Simulation summary

Q: What does r²SCAN give for the 13 O atoms (those within 4 Å of the defect) at an O vacancy (charge 0; the missing O was bonded to 1 In and 2 Ga; nearest metals Ga at 1.6 Å, Ga at 1.7 Å, In at 2.2 Å, In at 3.3 Å and Ga at 3.5 Å) in amorphous In-Ga oxide (In:Ga = 1:2) (remark: not checked against measurements; a learned potential made the glass)?
A: The initial-state ⟨EB(defect) − EB(no defect)⟩ for the O 1s level of the same atoms is -0.02 eV.

Q: What does optB88-vdW//rev-vdW-DF2 give for the surface reaction RuH2(PF3)4_ads + H_ads → RuH(PF3)4_ads + H2_ads on Ru/Si-terminated CsCl-structure RuSi(110) (remark: this method puts whole depositions too far uphill)?
A: The reaction energy with each species adsorbed separately is -0.03 eV.

Task: estimate the HSE06 result for an interstitial Na atom in rutile SnO2 in P42/mnm, No. 136 (minimum-energy geometry along the jump path) (remark: not checked against measurements).
Answer: P_min (q = +1, EF at VBM), lowest principal value of the elastic dipole tensor Pij (P > 0 for expansion) 4.0 eV, middle eigenvalue of the elastic dipole tensor, charge state +1, EF at the valence band maximum (positive for lattice expansion) 8.9 eV and highest principal component of the elastic dipole tensor, P_max (charge state +1, Fermi level at the valence band maximum, positive for expansion of the host) 15.4 eV

Task: estimate the ωB97X-D3(BJ) result for gaseous HfCp2(OMe)⁺ (singlet, cation of: bis(cyclopentadienyl)(methoxo)hafnium).
Answer: Hirshfeld charge of the hafnium atom 0.77 e, least positive Hirshfeld charge on one cyclopentadienyl ligand 0.17 e, most positive Hirshfeld charge on one cyclopentadienyl ligand 0.18 e and total Hirshfeld charge of the OCH₃ ligand -0.12 e

Task: estimate the ωB97M-V//ωB97X-D3(BJ) result for gaseous Mg(allyl)⁻ (anion of: (allyl)magnesium).
Answer: ground state multiplicity M 1

Task: estimate the optB86b-vdW on r2SCAN geometries result for an interstitial Cu atom in cubic CoSi2 in Fm-3m, No. 225 (remark: not checked against measurements; a lower, disordered structure isn't counted; it pushes an atom of Co off its site).
Answer: dissolution energy of Cu, referenced to bulk Cu 0.77 eV

Task: estimate the RPBE result for Si substituting for Sc at the Σ3 (112)[1-10] symmetric tilt grain boundary in L12 Al3Sc (solute coverage 0.61 atoms/nm²) (remark: not checked against measurements).
Answer: segregation energy from the same sort of site in bulk Al3Sc (negative if bound) at the most stable site -1.80 eV

Q: What does RPBE//rev-vdW-DF2 give for the reaction N2H4* → 2 NH2* on Mo(110) precovered with 2.3 (Cp) per nm² (1.75 nm² cell) (remark: any barrier to entering the layer is left out)?
A: The TS energy vs. gas-phase reactant is 0.07 eV.